Computed values

According to r2SCAN meta-GGA, CaRu2Zn2C [P4/mmm] has an unscreened free-carrier plasma energy ħω_p of 3.39 eV, a smallest principal Drude plasma energy ħω_p of 3.22 eV, a lowest volume plasmon energy Ep of 12.64 eV, a total solar absorptance of an opaque surface of 49 %, a luminous transmittance of a 10 nm thick film of 28 % and a hyperbolic bandwidth of 0.00 eV.
According to r2SCAN meta-GGA, rhombohedral Hf2VFe3 [R-3m, rhombohedral] has an unscreened free-carrier plasma energy ħω_p of 3.98 eV, a lowest volume plasmon energy Ep of 19.11 eV, a total solar absorptance of an opaque surface of 42 %, a luminous transmittance of a 10 nm thick film of 16 %, a hyperbolic bandwidth of 0.00 eV and an absorptive part ε2 of the interband dielectric function averaged from 800 to 2500 nm of 29.
According to r2SCAN+rVV10, Y4TeSe3 [Pm-3m] has an unscreened free-carrier plasma energy ħω_p of 6.02 eV, a lowest volume plasmon energy Ep of 2.67 eV, a spectral width of the transmission window above the plasmon of 0.00 eV, a −Re(ε)/Im(ε) at a wavelength of 633 nm of 2.2, a total solar absorptance of an opaque surface of 32 % and a luminous transmittance of a 10 nm thick film of 77 %.
According to r2SCAN+rVV10, Nb2SeS3 [R-3m] has an unscreened free-carrier plasma energy ħω_p of 3.46 eV, a smallest principal Drude plasma energy ħω_p of 1.07 eV, a lowest volume plasmon energy Ep of 21.01 eV, a total solar absorptance of an opaque surface of 56 %, a luminous transmittance of a 10 nm thick film of 66 % and a hyperbolic bandwidth of 0.40 eV.
At the r2SCAN+rVV10 level, orthorhombic AgCuSn2Te4 [Fmm2, orthorhombic] shows an unscreened free-carrier plasma energy ħω_p of 2.73 eV, a smallest principal Drude plasma energy ħω_p of 1.28 eV, a lowest volume plasmon energy Ep of 14.11 eV, a total solar absorptance of an opaque surface of 61 %, a luminous transmittance of a 10 nm thick film of 46 % and a hyperbolic bandwidth of 0.42 eV.
According to r2SCAN meta-GGA, CaSc4Cu5 [P4/mmm] has an unscreened free-carrier plasma energy ħω_p of 4.49 eV, a smallest principal Drude plasma energy ħω_p of 3.14 eV, a lowest volume plasmon energy Ep of 12.48 eV, a −Re(ε)/Im(ε) at a wavelength of 633 nm of 0.51, a total solar absorptance of an opaque surface of 38 % and a luminous transmittance of a 10 nm thick film of 53 %.
According to r2SCAN meta-GGA, tetragonal Zr3Ru2Cu [P4/mmm, tetragonal] has an unscreened free-carrier plasma energy ħω_p of 4.03 eV, a smallest principal Drude plasma energy ħω_p of 2.97 eV, a lowest volume plasmon energy Ep of 12.53 eV, a −Re(ε)/Im(ε) at a wavelength of 633 nm of 0.04, a total solar absorptance of an opaque surface of 43 % and a luminous transmittance of a 10 nm thick film of 23 %.
At the r2SCAN meta-GGA level, tetragonal Y2MgRh3Ge4 [P-4m2, tetragonal] shows an unscreened free-carrier plasma energy ħω_p of 4.37 eV, a smallest principal Drude plasma energy ħω_p of 2.75 eV, a lowest volume plasmon energy Ep of 16.26 eV, a −Re(ε)/Im(ε) at a wavelength of 633 nm of 0.39, a total solar absorptance of an opaque surface of 41 % and a luminous transmittance of a 10 nm thick film of 41 %.
At the r2SCAN meta-GGA level, monoclinic Ba2Ir2ZnSn3 [Cm, monoclinic] shows an unscreened free-carrier plasma energy ħω_p of 2.96 eV, a smallest principal Drude plasma energy ħω_p of 2.01 eV, a lowest volume plasmon energy Ep of 11.81 eV, a −Re(ε)/Im(ε) at a wavelength of 633 nm of 0.10, a total solar absorptance of an opaque surface of 48 % and a luminous transmittance of a 10 nm thick film of 40 %.
At the r2SCAN meta-GGA level, Hf2Zn [I4/mcm] shows an unscreened free-carrier plasma energy ħω_p of 3.18 eV, a smallest principal Drude plasma energy ħω_p of 2.92 eV, a lowest volume plasmon energy Ep of 16.74 eV, a −Re(ε)/Im(ε) at a wavelength of 633 nm of 0.09, a total solar absorptance of an opaque surface of 39 % and a luminous transmittance of a 10 nm thick film of 21 %.
At the r2SCAN meta-GGA level, Mg2Pd3Sn [R-3m] shows an unscreened free-carrier plasma energy ħω_p of 4.19 eV, a smallest principal Drude plasma energy ħω_p of 3.08 eV, a lowest volume plasmon energy Ep of 12.44 eV, a −Re(ε)/Im(ε) at a wavelength of 633 nm of 0.65, a total solar absorptance of an opaque surface of 34 % and a luminous transmittance of a 10 nm thick film of 31 %.
At the r2SCAN meta-GGA level, tetragonal Ba5Pd2Au [I4/mcm, tetragonal] shows an unscreened free-carrier plasma energy ħω_p of 1.85 eV, a smallest principal Drude plasma energy ħω_p of 1.63 eV, a lowest volume plasmon energy Ep of 2.88 eV, a spectral width of the transmission window above the plasmon of 0.00 eV, a −Re(ε)/Im(ε) at a wavelength of 633 nm of 0.53 and a total solar absorptance of an opaque surface of 44 %.
At the r2SCAN meta-GGA level, Ta2Pd8Al [Immm] shows an unscreened free-carrier plasma energy ħω_p of 3.18 eV, a smallest principal Drude plasma energy ħω_p of 1.89 eV, a lowest volume plasmon energy Ep of 22.49 eV, a total solar absorptance of an opaque surface of 44 %, a luminous transmittance of a 10 nm thick film of 15 % and a hyperbolic bandwidth of 0.00 eV.
At the r2SCAN meta-GGA level, tetragonal Ir2InGa2 [I4/mmm, tetragonal] shows an unscreened free-carrier plasma energy ħω_p of 4.14 eV, a smallest principal Drude plasma energy ħω_p of 2.01 eV, a lowest volume plasmon energy Ep of 16.89 eV, a −Re(ε)/Im(ε) at a wavelength of 633 nm of 0.09, a total solar absorptance of an opaque surface of 44 % and a luminous transmittance of a 10 nm thick film of 27 %.
According to r2SCAN meta-GGA, tetragonal Fe4CoAl [P4/mmm, tetragonal] has an unscreened free-carrier plasma energy ħω_p of 5.30 eV, a lowest volume plasmon energy Ep of 16.89 eV, a −Re(ε)/Im(ε) at a wavelength of 633 nm of 0.15, a total solar absorptance of an opaque surface of 38 %, a luminous transmittance of a 10 nm thick film of 25 % and a hyperbolic bandwidth of 0.00 eV.
According to r2SCAN meta-GGA, tetragonal Au2PdSn [I-4m2, tetragonal] has an unscreened free-carrier plasma energy ħω_p of 6.45 eV, a smallest principal Drude plasma energy ħω_p of 6.36 eV, a −Re(ε)/Im(ε) at a wavelength of 633 nm of 0.47, a total solar absorptance of an opaque surface of 34 %, a luminous transmittance of a 10 nm thick film of 26 % and a hyperbolic bandwidth of 0.00 eV.
At the r2SCAN meta-GGA level, orthorhombic PdGe4 [Ccce, orthorhombic] shows an unscreened free-carrier plasma energy ħω_p of 4.34 eV, a smallest principal Drude plasma energy ħω_p of 3.67 eV, a lowest volume plasmon energy Ep of 17.32 eV, a −Re(ε)/Im(ε) at a wavelength of 633 nm of 0.17, a total solar absorptance of an opaque surface of 30 % and a luminous transmittance of a 10 nm thick film of 10 %.
According to r2SCAN meta-GGA, monoclinic Ca8Pt2Sb [C2/m, monoclinic] has an unscreened free-carrier plasma energy ħω_p of 2.18 eV, a smallest principal Drude plasma energy ħω_p of 1.89 eV, a lowest volume plasmon energy Ep of 10.32 eV, a −Re(ε)/Im(ε) at a wavelength of 633 nm of 0.46, a total solar absorptance of an opaque surface of 48 % and a luminous transmittance of a 10 nm thick film of 47 %.
According to r2SCAN meta-GGA, Ti2Co3Ni3 [Pmmm] has an unscreened free-carrier plasma energy ħω_p of 3.32 eV, a smallest principal Drude plasma energy ħω_p of 3.19 eV, a lowest volume plasmon energy Ep of 13.32 eV, a total solar absorptance of an opaque surface of 38 %, a luminous transmittance of a 10 nm thick film of 9 % and a hyperbolic bandwidth of 0.00 eV.
According to r2SCAN meta-GGA, ZrFeRh4Zn2 [P4/mmm] has an unscreened free-carrier plasma energy ħω_p of 3.36 eV, a smallest principal Drude plasma energy ħω_p of 2.95 eV, a lowest volume plasmon energy Ep of 13.84 eV, a total solar absorptance of an opaque surface of 44 %, a luminous transmittance of a 10 nm thick film of 18 % and a hyperbolic bandwidth of 0.00 eV.
At the r2SCAN+rVV10 level, orthorhombic La4AsTe3 [Cmmm, orthorhombic] shows an unscreened free-carrier plasma energy ħω_p of 3.21 eV, a smallest principal Drude plasma energy ħω_p of 3.09 eV, a lowest volume plasmon energy Ep of 10.44 eV, a total solar absorptance of an opaque surface of 58 %, a luminous transmittance of a 10 nm thick film of 69 % and a hyperbolic bandwidth of 0.00 eV.
According to r2SCAN meta-GGA, rhombohedral LaScAu4Al2 [R-3m, rhombohedral] has an unscreened free-carrier plasma energy ħω_p of 5.01 eV, a smallest principal Drude plasma energy ħω_p of 3.85 eV, a lowest volume plasmon energy Ep of 12.51 eV, a −Re(ε)/Im(ε) at a wavelength of 633 nm of 0.72, a total solar absorptance of an opaque surface of 36 % and a luminous transmittance of a 10 nm thick film of 35 %.
At the r2SCAN meta-GGA level, cubic CuV2Se4 [Fd-3m, cubic] shows an unscreened free-carrier plasma energy ħω_p of 1.46 eV, a lowest volume plasmon energy Ep of 19.41 eV, a total solar absorptance of an opaque surface of 63 %, a luminous transmittance of a 10 nm thick film of 52 % and an absorptive part ε2 of the interband dielectric function averaged from 800 to 2500 nm of 17.
At the r2SCAN meta-GGA level, orthorhombic Ca2Pt5Ge3 [Ibam, orthorhombic] shows an unscreened free-carrier plasma energy ħω_p of 2.88 eV, a smallest principal Drude plasma energy ħω_p of 2.64 eV, a lowest volume plasmon energy Ep of 14.91 eV, a −Re(ε)/Im(ε) at a wavelength of 633 nm of 0.26, a total solar absorptance of an opaque surface of 42 % and a luminous transmittance of a 10 nm thick film of 32 %.